{"compound": "CrZn3Ir5", "space_group": "Imm2, No. 44", "method": "MGGAC", "density of states within about 0.4 eV of the Fermi level [states/eV per atom]": 0.608, "spin polarisation near the Fermi level [%]": 9.76, "largest spin moment on one atom [μB]": 2.809}
{"compound": "SrRuFeGe2", "space_group": "I-4m2, No. 119", "system": "neutral vacant Sr site, periodic cell with 25 atoms", "method": "DFT (PBEsol)", "density of states within about 0.4 eV of the Fermi level [states/eV per atom]": 0.776, "spin polarisation near the Fermi level [%]": -42.93, "net spin moment of the cell [μB]": 8.895, "largest spin moment on one atom [μB]": 2.036}
{"compound": "Cu5Ge", "space_group": "R32, No. 155", "system": "Zn at the Ge position, 1 in every 4 substituted", "method": "r2SCAN meta-GGA", "density of states within about 0.4 eV of the Fermi level [states/eV per atom]": 0.270}
{"compound": "Nb4ZnSnC2", "space_group": "P-6m2, No. 187", "system": "Li at the Zn position, 1 in every 4 substituted", "method": "HSE06 hybrid DFT", "density of states within about 0.4 eV of the Fermi level [states/eV per atom]": 0.377}
{"compound": "SrHfP2", "space_group": "R3m, No. 160", "system": "Sb at the P position (6-fold site), 1 in every 14 substituted", "method": "DFT (PBEsol)", "density of states within about 0.4 eV of the Fermi level [states/eV per atom]": 0.225}
{"compound": "Sn2Pt3S3Se7", "space_group": "P3m1, No. 156", "system": "neutral S on the Se site (site 3 of 7), periodic cell with 45 atoms", "method": "r²SCAN+rVV10", "density of states within about 0.4 eV of the Fermi level [states/eV per atom]": 0.116}
{"compound": "Sc3Te4", "space_group": "Pbam", "system": "Br substituting for Te (4-fold site), 1 in 16", "method": "OFR2", "density of states within about 0.4 eV of the Fermi level [states/eV per atom]": 0.477}
{"compound": "Y3GaN", "space_group": "R-3m, No. 166", "system": "Si at the Ga position, 1 in every 7 substituted", "method": "HSE06 hybrid DFT", "density of states within about 0.4 eV of the Fermi level [states/eV per atom]": 0.351}
{"compound": "Sr3ScFe2O9", "space_group": "P-3m1", "system": "La substituting for Sr (site 2 of 2), 1 in 9", "method": "r2SCAN meta-GGA", "density of states within about 0.4 eV of the Fermi level [states/eV per atom]": 0.134, "spin polarisation near the Fermi level [%]": 76.87, "net spin moment of the cell [μB]": 22, "largest spin moment on one atom [μB]": 3.139}
{"compound": "Ti2NbSn", "space_group": "Fm-3m", "system": "In substituting for Sn, 1 in 8", "method": "v2-sregTM", "density of states within about 0.4 eV of the Fermi level [states/eV per atom]": 0.800}
{"compound": "InB5P3As3", "space_group": "Cm, No. 8", "system": "Te at the As position (next to 3 B and 1 In), 1 in every 9 substituted", "method": "r²SCAN-L", "density of states within about 0.4 eV of the Fermi level [states/eV per atom]": 0.186}
{"compound": "CoNiAuAgSn4", "space_group": "Cm", "method": "AM05", "density of states within about 0.4 eV of the Fermi level [states/eV per atom]": 0.569}
{"compound": "Y5Ir3", "space_group": "P63/mcm, No. 193", "system": "Ni at the Ir position, 1 in every 12 substituted", "method": "HSE06 hybrid DFT", "density of states within about 0.4 eV of the Fermi level [states/eV per atom]": 0.605}
{"compound": "TaNi6Zn", "space_group": "P4/mmm, No. 123", "system": "neutral vacant Ni site (next to 8 Ni, 2 Ta and 2 Zn), periodic cell with 32 atoms", "method": "r²SCAN+rVV10", "density of states within about 0.4 eV of the Fermi level [states/eV per atom]": 0.749}
{"compound": "Sc6Ru5Co", "space_group": "Immm", "method": "HSE06 hybrid DFT", "density of states within about 0.4 eV of the Fermi level [states/eV per atom]": 0.491}
{"compound": "Ti6Ru7Al16", "space_group": "Fm-3m, No. 225", "system": "neutral vacant Ru site (site 2 of 2), periodic cell with 29 atoms", "method": "r2SCAN meta-GGA", "density of states within about 0.4 eV of the Fermi level [states/eV per atom]": 0.652}
{"compound": "TiMo2Si2C5", "space_group": "R3m, No. 160", "system": "neutral vacant Mo site (site 2 of 2), periodic cell with 40 atoms", "method": "r²SCAN+SOC", "density of states within about 0.4 eV of the Fermi level [states/eV per atom]": 0.312}
{"compound": "ScRhCu4", "space_group": "F-43m", "system": "neutral Sc-on-Rh antisite, 24-atom cell", "method": "rev-vdW-DF2", "density of states within about 0.4 eV of the Fermi level [states/eV per atom]": 0.626}
{"compound": "IrCuIn4", "space_group": "Fmmm, No. 69", "method": "mBEEF", "density of states within about 0.4 eV of the Fermi level [states/eV per atom]": 0.501}
{"compound": "Mg4NbRh5", "space_group": "P4/mmm, No. 123", "method": "r2SCAN meta-GGA", "density of states within about 0.4 eV of the Fermi level [states/eV per atom]": 0.529}
{"compound": "NiCu7Zn4", "space_group": "P-1, No. 2", "system": "Fe at the Cu position (next to 7 Cu, 2 Ni and 3 Zn), 1 in every 14 substituted", "method": "r²SCAN+rVV10", "density of states within about 0.4 eV of the Fermi level [states/eV per atom]": 0.346, "spin polarisation near the Fermi level [%]": -16.05, "net spin moment of the cell [μB]": 3.616, "largest spin moment on one atom [μB]": 3.063}
{"compound": "A15 Nb3Bi", "system": "Sb at the Bi position, 1 in every 8 substituted", "method": "r2SCAN meta-GGA", "density of states within about 0.4 eV of the Fermi level [states/eV per atom]": 0.575}
{"compound": "Ti8CN3", "space_group": "P-4m2, No. 115", "system": "S at the N position (site 1 of 2), 1 in every 6 substituted", "method": "optPBE-vdW", "density of states within about 0.4 eV of the Fermi level [states/eV per atom]": 0.581}
{"compound": "Ca5Mg", "space_group": "P-6m2, No. 187", "system": "Ag at the Mg position, 1 in every 4 substituted", "method": "DFT-LDA", "density of states within about 0.4 eV of the Fermi level [states/eV per atom]": 1.238}